Simulation summary

Ag1 Ba2 Cu1 (11$\bar{2}$0) surface [R3m], slab thickness = 9.2 Å / HSE / density of states within about 0.2 eV of the Fermi level 0.562 states/eV per atom
Al4 N3 P1 [Cmc2$_1$], O at the N position (site 1 of 2), 1/18 substitution / HSE / calculated widest gap near the Fermi level 1.222 eV / calculated gap between filled and empty levels 1.222 eV / net spin moment of the cell 1 μB / largest spin moment on one atom 0.084 μB
Cu2 La4 O1 (100) surface [I4/mmm], slab thickness = 12.3 Å / BLYP / work function 1.3 eV
ZrPtSSe3 [Cm] / rVV10 (remark: without LO-TO splitting) / highest zone-center phonon 359 cm⁻¹